{"formula": "Cs3AuO", "sg": "P63/mmc", "case": "(10-10) surface, 20.1 Å film", "xc": "vdW-DF3-opt1", "VBM depth below vacuum [eV]": 3.18}
{"formula": "CsNaPo(100) slab", "sg": "#129", "case": "8.0 Å thick film", "xc": "HSE06", "VBM depth below vacuum [eV]": 4.13}
{"formula": "cotunnite lead dichloride(100) slab", "sg": "#62", "case": "7.7 Å thick film", "xc": "TASK", "VBM depth below vacuum [eV]": 7.04}
{"formula": "GeSi2", "sg": "Pmna", "case": "(001) surface, 5.5 Å film, hydrogen-capped", "xc": "sX-LDA", "VBM depth below vacuum [eV]": 5.46}